product complex of the gas-phase reaction CoCp2 + Si(OH)4 → Co(OSi(OH)3)Cp + CpH, doublet; second reactant: a molecular model of a silanol, in a model with no Si-H; surface modeled: silica
functional: ωB97X-D3(BJ)
S$_{rel}$ (298 K, 1 bar, separated reactants as zero): -169.7 J/(mol K)
Σq_Hirshfeld (atoms of reactant 1): 0.32 e
total spin population on the atoms of the first reactant: 0.96

OH-terminated m-HfO$_2$(001) (7.6 bridging OH nm⁻²), C atom (in C3H9Si; bonded to 3 H and Si; one of 3 alike) of the adsorbed product of the step O-H* + SiMe3(NMe2) → O-SiMe3* + HNMe2, adsorption density 0.95 nm⁻²
functional: HSE06 ΔSCF on r²SCAN+rVV10 geometries
remark: not checked against measurements; the product may have lower forms
ΔE$_B$(C 1s) relative to C bound to one Si and 3 H in gaseous (CH3)3SiN(CH3)2: -0.70 eV

low-cristobalite SiO$_2$ (101) facet terminated by single silanols at 4.9/nm², surface O atom (bonded to Si, and to Hf of the adsorbate; 0.3 Å below the adsorbate-free surface's top heavy atom) beside the adsorbed product of the step O-HfI3* + H2O → O-HfI2(OH)* + HI (earlier: HfI4 binds at O-H and loses I as HI), adsorption density 0.61 nm⁻²
functional: r²SCAN+rVV10
remark: the product may have lower forms
bond distance R(O–Si): 1.62 Å
surface–adsorbate O–Hf bond length: 1.92 Å

CoSi$_2$ (No. 225), (110) facet, CaF2-type, Co site 1.92 Å beneath the outermost atom of a 16.9 Å slab, each surface terminated by Co and Si, cut across a 1.88 Å interplanar gap, relaxed in a 1×1 surface unit cell
functional: DFT-r2SCAN
z − z$_{bulk}$ (z along the outward surface normal): -0.02 Å
in-plane shift Δr$_∥$ from the bulk lattice site: 0.00 Å
partial charge from Bader analysis: -1.26 e
nearest Co–Si separation: 2.259 Å

gaseous Al(CH2Ph)Cl2⁻, doublet, anion of: (benzyl)dichloroaluminium
functional: ωB97X-D3(BJ)
center-to-ligand Al-C separation: 2.015 Å
center-to-ligand Al-Cl separation: 2.212 Å
smallest angle subtended at aluminum by its carbon and chlorine neighbours: 104 deg
θ$_{max}$(C–Al–Cl): 107 deg
θ_Cl-Al-Cl: 107 deg

AlSb (No. 216), (111) coherent twin boundary, rotation twin, 3% compression along the plane normal, enthalpy at that constant normal stress, repeat distance 34 Å
functional: HSE06 on r²SCAN geometries
remark: not checked against measurements
calculated E$_g$ without the fault: 1.499 eV

gas-phase reaction Al(CH3CH(CH3)O)(CH3)2 + cyclo[OSiH2OSiH2OSiH2] → Al(OSiH2OSiH2OSiH2CH3)(CH3CH(CH3)O)(CH3), second reactant: a molecular model of a siloxane ring of three Si; surface modeled: silica
functional: PW6B95-D3(BJ)//ωB97X-D3(BJ)
remark: not checked against measurements; the new group bends back onto the metal, which a surface may not allow
heat of reaction ΔH at 298 K: -130.8 kJ/mol

clean cobalt (0001) surface, Hf(NO3)4 adsorbed, 10 Pa gas pressure, 0.84 nm² cell
functional: transition-state theory on r²SCAN+rVV10
remark: a lower, reacted state exists
log10(θ) at adsorption-desorption equilibrium for the intact molecule, 250 °C, reactions ignored: 0.0